- CaSn in Cmcm: r2SCAN phonon-limited resistivity at 300 K along the most conductive direction (r2SCAN) 32.55 μΩ·cm, resistivity anisotropy ρ_max/ρ_min (r2SCAN) 2.04, phonon contribution to the resistivity at 77 K (Ziman formula, r2SCAN meta-GGA) 7.32 μΩ·cm, temperature coefficient of the phonon-limited resistivity at 300 K in r2SCAN 0.351 % per K, electron momentum relaxation time at 300 K (Drude model) 14.8 fs, r2SCAN plasma frequency 2.90 eV
- La3YSb2 in P-4m2: r2SCAN phonon-limited resistivity at 300 K along the most conductive direction (r2SCAN) 97.68 μΩ·cm, resistivity anisotropy ρ_max/ρ_min (r2SCAN) 3.06, phonon contribution to the resistivity at 77 K (Ziman formula, r2SCAN meta-GGA) 26.79 μΩ·cm, temperature coefficient of the phonon-limited resistivity at 300 K in r2SCAN 0.343 % per K, Drude relaxation time at 300 K (r2SCAN) 6.4 fs, r2SCAN plasma frequency 2.46 eV
- La3PtIn5 in P-62m: r2SCAN phonon-limited resistivity at 300 K along the most conductive direction (r2SCAN) 72.27 μΩ·cm, resistivity anisotropy ρ_max/ρ_min (r2SCAN) 1.31, phonon contribution to the resistivity at 77 K (Ziman formula, r2SCAN meta-GGA) 15.56 μΩ·cm, temperature coefficient of the phonon-limited resistivity at 300 K in r2SCAN 0.347 % per K, electron momentum relaxation time at 300 K (Drude model) 17.7 fs, r2SCAN plasma frequency 1.88 eV
- ordered Mg0.5Cd0.5 in Pmma: r2SCAN phonon-limited resistivity at 300 K along the most conductive direction (r2SCAN) 5.37 μΩ·cm, resistivity anisotropy ρ_max/ρ_min (r2SCAN) 1.46, phonon-limited electrical resistivity at 77 K from the Ziman formula 1.20 μΩ·cm, temperature coefficient of the phonon-limited resistivity at 300 K in r2SCAN 0.35 % per K, Drude relaxation time at 300 K (r2SCAN) 16.3 fs, r2SCAN plasma frequency 6.84 eV
- Ta2WOs in Fm-3m: r2SCAN phonon-limited resistivity at 300 K along the most conductive direction (r2SCAN) 8.65 μΩ·cm
- SrNiSb in P-6m2: r2SCAN phonon-limited resistivity at 300 K along the most conductive direction (r2SCAN) 14.47 μΩ·cm, resistivity anisotropy ρ_max/ρ_min (r2SCAN) 7.33, phonon contribution to the resistivity at 77 K (Ziman formula, r2SCAN meta-GGA) 3.81 μΩ·cm, temperature coefficient of the phonon-limited resistivity at 300 K in r2SCAN 0.35 % per K, Drude relaxation time at 300 K (r2SCAN) 14.2 fs, r2SCAN plasma frequency 4.12 eV
- LuMgIn in P-62m: r2SCAN phonon-limited resistivity at 300 K along the most conductive direction (r2SCAN) 15.70 μΩ·cm, resistivity anisotropy ρ_max/ρ_min (r2SCAN) 1.91, phonon contribution to the resistivity at 77 K (Ziman formula, r2SCAN meta-GGA) 4.55 μΩ·cm, temperature coefficient of the phonon-limited resistivity at 300 K in r2SCAN 0.349 % per K, Drude relaxation time at 300 K (r2SCAN) 40.8 fs, r2SCAN plasma frequency 2.28 eV
- Sc2BiAs in R-3m: r2SCAN phonon-limited resistivity at 300 K along the most conductive direction (r2SCAN) 20.45 μΩ·cm, resistivity anisotropy ρ_max/ρ_min (r2SCAN) 1.25, phonon contribution to the resistivity at 77 K (Ziman formula, r2SCAN meta-GGA) 2.94 μΩ·cm, temperature coefficient of the phonon-limited resistivity at 300 K in r2SCAN 0.37 % per K, Drude relaxation time at 300 K (r2SCAN) 28.3 fs, r2SCAN plasma frequency 2.81 eV
- NaOs2P2 in I4/mmm: r2SCAN phonon-limited resistivity at 300 K along the most conductive direction (r2SCAN) 31.40 μΩ·cm
- BaAl4 in I4/mmm: r2SCAN phonon-limited resistivity at 300 K along the most conductive direction (r2SCAN) 18.42 μΩ·cm, resistivity anisotropy ρ_max/ρ_min (r2SCAN) 3.61, phonon contribution to the resistivity at 77 K (Ziman formula, r2SCAN meta-GGA) 3.85 μΩ·cm, temperature coefficient of the phonon-limited resistivity at 300 K in r2SCAN 0.37 % per K, electron momentum relaxation time at 300 K (Drude model) 13.0 fs, r2SCAN plasma frequency 3.93 eV
- ZrMo2 Laves phase: r2SCAN phonon-limited resistivity at 300 K along the most conductive direction (r2SCAN) 13.04 μΩ·cm, resistivity anisotropy ρ_max/ρ_min (r2SCAN) 1, phonon contribution to the resistivity at 77 K (Ziman formula, r2SCAN meta-GGA) 1.72 μΩ·cm, temperature coefficient of the phonon-limited resistivity at 300 K in r2SCAN 0.37 % per K, Drude relaxation time at 300 K (r2SCAN) 14.5 fs, r2SCAN plasma frequency 5.09 eV
- Hf2CuAl5 in P4/mmm: r2SCAN phonon-limited resistivity at 300 K along the most conductive direction (r2SCAN) 7.99 μΩ·cm, resistivity anisotropy ρ_max/ρ_min (r2SCAN) 1.24, phonon contribution to the resistivity at 77 K (Ziman formula, r2SCAN meta-GGA) 1.16 μΩ·cm, temperature coefficient of the phonon-limited resistivity at 300 K in r2SCAN 0.384 % per K, Drude relaxation time at 300 K (r2SCAN) 18.6 fs, r2SCAN plasma frequency 5.36 eV
- YbCuBi in P6_3mc: r2SCAN phonon-limited resistivity at 300 K along the most conductive direction (r2SCAN) 26.21 μΩ·cm
- SrNiGe3 in I4mm: r2SCAN phonon-limited resistivity at 300 K along the most conductive direction (r2SCAN) 17.77 μΩ·cm
- Ti2PdSb3 in P-4m2: r2SCAN phonon-limited resistivity at 300 K along the most conductive direction (r2SCAN) 42.02 μΩ·cm, resistivity anisotropy ρ_max/ρ_min (r2SCAN) 7.92, phonon contribution to the resistivity at 77 K (Ziman formula, r2SCAN meta-GGA) 11.20 μΩ·cm, temperature coefficient of the phonon-limited resistivity at 300 K in r2SCAN 0.352 % per K, Drude relaxation time at 300 K (r2SCAN) 6.6 fs, r2SCAN plasma frequency 3.55 eV
- RbCu2Si in R-3m: r2SCAN phonon-limited resistivity at 300 K along the most conductive direction (r2SCAN) 14.07 μΩ·cm, resistivity anisotropy ρ_max/ρ_min (r2SCAN) 50.26, phonon contribution to the resistivity at 77 K (Ziman formula, r2SCAN meta-GGA) 4.09 μΩ·cm, temperature coefficient of the phonon-limited resistivity at 300 K in r2SCAN 0.35 % per K, Drude relaxation time at 300 K (r2SCAN) 9.0 fs, r2SCAN plasma frequency 5.11 eV
- ZrPd3 in Pm-3m: r2SCAN phonon-limited resistivity at 300 K along the most conductive direction (r2SCAN) 17.34 μΩ·cm, resistivity anisotropy ρ_max/ρ_min (r2SCAN) 1, phonon contribution to the resistivity at 77 K (Ziman formula, r2SCAN meta-GGA) 2.86 μΩ·cm, temperature coefficient of the phonon-limited resistivity at 300 K in r2SCAN 0.36 % per K, Drude relaxation time at 300 K (r2SCAN) 41.0 fs, r2SCAN plasma frequency 2.62 eV
- LaRhZn2Al2 in Cmmm: r2SCAN phonon-limited resistivity at 300 K along the most conductive direction (r2SCAN) 23.47 μΩ·cm, resistivity anisotropy ρ_max/ρ_min (r2SCAN) 1.06, phonon contribution to the resistivity at 77 K (Ziman formula, r2SCAN meta-GGA) 4.06 μΩ·cm, temperature coefficient of the phonon-limited resistivity at 300 K in r2SCAN 0.36 % per K, Drude relaxation time at 300 K (r2SCAN) 9.7 fs, r2SCAN plasma frequency 4.59 eV
- Ta2WRe in Fm-3m: r2SCAN phonon-limited resistivity at 300 K along the most conductive direction (r2SCAN) 4.55 μΩ·cm, resistivity anisotropy ρ_max/ρ_min (r2SCAN) 1, phonon contribution to the resistivity at 77 K (Ziman formula, r2SCAN meta-GGA) 0.63 μΩ·cm, temperature coefficient of the phonon-limited resistivity at 300 K in r2SCAN 0.366 % per K, Drude relaxation time at 300 K (r2SCAN) 22.1 fs, r2SCAN plasma frequency 6.98 eV
- CeNiBe in P-62m: r2SCAN phonon-limited resistivity at 300 K along the most conductive direction (r2SCAN) 47.29 μΩ·cm, resistivity anisotropy ρ_max/ρ_min (r2SCAN) 1.75, phonon contribution to the resistivity at 77 K (Ziman formula, r2SCAN meta-GGA) 12.76 μΩ·cm, temperature coefficient of the phonon-limited resistivity at 300 K in r2SCAN 0.35 % per K, Drude relaxation time at 300 K (r2SCAN) 8.2 fs, r2SCAN plasma frequency 3.01 eV
- YCo2Si2 in I4/mmm: r2SCAN phonon-limited resistivity at 300 K along the most conductive direction (r2SCAN) 7.89 μΩ·cm, resistivity anisotropy ρ_max/ρ_min (r2SCAN) 2.08, phonon contribution to the resistivity at 77 K (Ziman formula, r2SCAN meta-GGA) 1.20 μΩ·cm, temperature coefficient of the phonon-limited resistivity at 300 K in r2SCAN 0.40 % per K, electron momentum relaxation time at 300 K (Drude model) 24.1 fs, r2SCAN plasma frequency 4.10 eV
- LiYSbAs in P4/nmm: r2SCAN phonon-limited resistivity at 300 K along the most conductive direction (r2SCAN) 10.11 μΩ·cm, resistivity anisotropy ρ_max/ρ_min (r2SCAN) 42.44, phonon contribution to the resistivity at 77 K (Ziman formula, r2SCAN meta-GGA) 2.23 μΩ·cm, temperature coefficient of the phonon-limited resistivity at 300 K in r2SCAN 0.363 % per K, electron momentum relaxation time at 300 K (Drude model) 22.5 fs, r2SCAN plasma frequency 3.81 eV
- MgZnSn in F-43m: r2SCAN phonon-limited resistivity at 300 K along the most conductive direction (r2SCAN) 14.80 μΩ·cm, resistivity anisotropy ρ_max/ρ_min (r2SCAN) 1, phonon contribution to the resistivity at 77 K (Ziman formula, r2SCAN meta-GGA) 2.69 μΩ·cm, temperature coefficient of the phonon-limited resistivity at 300 K in r2SCAN 0.35 % per K, Drude relaxation time at 300 K (r2SCAN) 17.0 fs, r2SCAN plasma frequency 4.41 eV
- LiIr in P-6m2: r2SCAN phonon-limited resistivity at 300 K along the most conductive direction (r2SCAN) 6.66 μΩ·cm, resistivity anisotropy ρ_max/ρ_min (r2SCAN) 286.08, phonon-limited electrical resistivity at 77 K from the Ziman formula 1.76 μΩ·cm, temperature coefficient of the phonon-limited resistivity at 300 K in r2SCAN 0.35 % per K, Drude relaxation time at 300 K (r2SCAN) 9.4 fs, r2SCAN plasma frequency 7.23 eV
- La3MgN in Pm-3m: r2SCAN phonon-limited resistivity at 300 K along the most conductive direction (r2SCAN) 43.79 μΩ·cm, resistivity anisotropy ρ_max/ρ_min (r2SCAN) 1, phonon contribution to the resistivity at 77 K (Ziman formula, r2SCAN meta-GGA) 8.79 μΩ·cm, temperature coefficient of the phonon-limited resistivity at 300 K in r2SCAN 0.35 % per K, Drude relaxation time at 300 K (r2SCAN) 6.6 fs, r2SCAN plasma frequency 4.10 eV
- LiCa2Pt2 in Immm: r2SCAN phonon-limited resistivity at 300 K along the most conductive direction (r2SCAN) 4.90 μΩ·cm, resistivity anisotropy ρ_max/ρ_min (r2SCAN) 2.47, phonon contribution to the resistivity at 77 K (Ziman formula, r2SCAN meta-GGA) 1.46 μΩ·cm, temperature coefficient of the phonon-limited resistivity at 300 K in r2SCAN 0.359 % per K, Drude relaxation time at 300 K (r2SCAN) 25.5 fs, r2SCAN plasma frequency 4.92 eV
- Ti2ReGa in Fm-3m: r2SCAN phonon-limited resistivity at 300 K along the most conductive direction (r2SCAN) 39.16 μΩ·cm, resistivity anisotropy ρ_max/ρ_min (r2SCAN) 1, phonon contribution to the resistivity at 77 K (Ziman formula, r2SCAN meta-GGA) 4.93 μΩ·cm, temperature coefficient of the phonon-limited resistivity at 300 K in r2SCAN 0.379 % per K, Drude relaxation time at 300 K (r2SCAN) 19.4 fs, r2SCAN plasma frequency 2.54 eV
- β1-NiZn: r2SCAN phonon-limited resistivity at 300 K along the most conductive direction (r2SCAN) 2.55 μΩ·cm, resistivity anisotropy ρ_max/ρ_min (r2SCAN) 1.95, phonon contribution to the resistivity at 77 K (Ziman formula, r2SCAN meta-GGA) 0.59 μΩ·cm, temperature coefficient of the phonon-limited resistivity at 300 K in r2SCAN 0.361 % per K, electron momentum relaxation time at 300 K (Drude model) 31.0 fs, r2SCAN plasma frequency 6.47 eV
- CsCl-type YZn: r2SCAN phonon-limited resistivity at 300 K along the most conductive direction (r2SCAN) 38.64 μΩ·cm, resistivity anisotropy ρ_max/ρ_min (r2SCAN) 1, phonon contribution to the resistivity at 77 K (Ziman formula, r2SCAN meta-GGA) 7.16 μΩ·cm, temperature coefficient of the phonon-limited resistivity at 300 K in r2SCAN 0.351 % per K, Drude relaxation time at 300 K (r2SCAN) 6.2 fs, r2SCAN plasma frequency 4.52 eV
- ThPd2Be2 in I4/mmm: r2SCAN phonon-limited resistivity at 300 K along the most conductive direction (r2SCAN) 20.99 μΩ·cm, resistivity anisotropy ρ_max/ρ_min (r2SCAN) 1.14, phonon contribution to the resistivity at 77 K (Ziman formula, r2SCAN meta-GGA) 3.80 μΩ·cm, temperature coefficient of the phonon-limited resistivity at 300 K in r2SCAN 0.379 % per K, Drude relaxation time at 300 K (r2SCAN) 9.5 fs, r2SCAN plasma frequency 4.76 eV
- Y2RhH2 in I4/mmm: r2SCAN phonon-limited resistivity at 300 K along the most conductive direction (r2SCAN) 10.02 μΩ·cm, resistivity anisotropy ρ_max/ρ_min (r2SCAN) 1.71, phonon contribution to the resistivity at 77 K (Ziman formula, r2SCAN meta-GGA) 1.91 μΩ·cm, temperature coefficient of the phonon-limited resistivity at 300 K in r2SCAN 0.388 % per K, electron momentum relaxation time at 300 K (Drude model) 22.0 fs, r2SCAN plasma frequency 4.37 eV
- TaSb in P-6m2: r2SCAN phonon-limited resistivity at 300 K along the most conductive direction (r2SCAN) 17.93 μΩ·cm, resistivity anisotropy ρ_max/ρ_min (r2SCAN) 2.46, phonon contribution to the resistivity at 77 K (Ziman formula, r2SCAN meta-GGA) 5.19 μΩ·cm, temperature coefficient of the phonon-limited resistivity at 300 K in r2SCAN 0.36 % per K, Drude relaxation time at 300 K (r2SCAN) 64.7 fs, r2SCAN plasma frequency 1.60 eV